Calculated properties

We ran transition-state theory on optB88-vdW//r2SCAN+rVV10 on the reaction [C2H5O]* + Ru(EtCp)(dmpd) → dmpd* + [C2H5O]Ru(EtCp) (Ru(EtCp)(dmpd) = (2,4-dimethylpentadienyl)(ethylcyclopentadienyl)ruthenium) at a full inhibitor layer of ethanol (bound by EtOH → C2H5O* + ½ H2; 5.7 per nm²), less one molecule per cell, on pristine Ru(0001) (1.57 nm² surface unit cell, gas-phase pressure of 10 Pa) (remark: not checked against measurements; from a constrained structure, not a true saddle; with estimated vibrations) and found that its log10 of the first-order rate constant for reaction of the adsorbed species, in s⁻¹, at 250 °C is -17.2.
We ran transition-state theory on rev-vdW-DF2//r2SCAN+rVV10 on the reaction [C2H6N]* + Ru(cymene)(chd) → [C2H6N]Ru(cymene)* + chd (Ru(cymene)(chd) = (1,3-cyclohexadiene)(p-cymene)ruthenium) at a full inhibitor layer of bis(dimethylamino)dimethylsilane (bound by SiMe2(NMe2)2 → SiC4H12N* + C2H6N*; 1.1 per nm²), less one molecule per cell, on bare TiN(100) (1.78 nm² cell, gas at 10 Pa) (remark: not checked against measurements; from a constrained structure, not a true saddle; its electronic state is in doubt; with estimated vibrations) and found that its log10 of the first-order rate constant for reaction of the adsorbed species, in s⁻¹, at 250 °C is -24.9.
When the reaction HfCl4 → HfCl3* + Cl* at a full inhibitor layer of benzenethiol (bound by PhSH + OH* → C6H5S* + H2O; 4.2 per nm²), less one molecule per cell, on amorphous HfO2 with 6.7 OH per nm² (1.19 nm² cell, gas at 10 Pa) is calculated with transition-state theory on ωB97M-V//r2SCAN+rVV10 (remark: not checked against measurements; one patch of a glass that a learned potential made; the top may be a constrained point on the way into the layer; with estimated vibrations), the log10 of the first-order rate constant for reaction of the adsorbed species, in s⁻¹, at 250 °C is 2.9.
We ran transition-state theory on optB88-vdW//r2SCAN+rVV10 on the reaction Ru(tmm)(CO)3 → Ru(tmm)(CO)2* + CO (Ru(tmm)(CO)3 = tricarbonyl(trimethylenemethane)ruthenium) at a full inhibitor layer of (dimethylamino)dimethyl(octyl)silane (bound by SiMe2(nOct)(NMe2) + H* → SiC10H23* + C2H7N; 2.8 per nm²) on amorphous SiO2 with 4.1 OH per nm² (1.45 nm² cell, gas at 10 Pa) (remark: not checked against measurements; from a constrained structure, not a true saddle; one patch of a glass that a learned potential made; the slab has a lower form; with estimated vibrations) and found that its log10 of the first-order rate constant for reaction of the adsorbed species, in s⁻¹, at 250 °C is -30.9.
We ran transition-state theory on optB88-vdW//r2SCAN+rVV10 on the reaction TaCl5 → TaCl4* + Cl* at a full inhibitor layer of aniline (bound by aniline → C6H6N* + ½ H2; 2.7 per nm²) on pristine W(110) (1.48 nm² surface unit cell, gas-phase pressure of 10 Pa) (remark: not checked against measurements; an unconfirmed saddle; with estimated vibrations) and found that its log10 of the first-order rate constant for reaction of the adsorbed species, in s⁻¹, at 400 °C is 11.7.
We ran transition-state theory on rev-vdW-DF2//r2SCAN+rVV10 on the reaction Ru(tmm)(CO)3 → Ru(tmm)(CO)2* + CO* (Ru(tmm)(CO)3 = tricarbonyl(trimethylenemethane)ruthenium) at a full inhibitor layer of aniline (bound by aniline → C6H6N* + ½ H2; 3.9 per nm²), less one molecule per cell, on pristine Cu(100) (1.01 nm² surface unit cell, gas-phase pressure of 10 Pa) (remark: not checked against measurements; from a constrained structure, not a true saddle; the inhibitors move aside, over an unknown barrier; the top may be a constrained point on the way into the layer; with estimated vibrations) and found that its log10 of the first-order rate constant for reaction of the adsorbed species, in s⁻¹, at 250 °C is 5.3, its common logarithm of the rate coefficient for the reverse process (per second) at 250 °C is 11.4 and its log10 of the gross forward rate per site in s⁻¹ at 250 °C, not corrected for the reverse reaction is -3.6.
We ran transition-state theory on ωB97M-V//r2SCAN+rVV10 on the reaction HfCl4 → HfCl3* + Cl* at a full inhibitor layer of (dimethylamino)trimethylsilane (bound by SiMe3(NMe2) → SiMe3(NMe2)*; 0.9 per nm²) on a-Al2O3 surface covered with fluorine at 7.2 atoms/nm² (1.11 nm² surface unit cell, gas-phase pressure of 10 Pa) (remark: not checked against measurements; from a constrained structure, not a true saddle; one patch of a glass that a learned potential made; the slab has a lower form; with estimated vibrations) and found that its log10 of the first-order rate constant for reaction of the adsorbed species, in s⁻¹, at 250 °C is 6.8.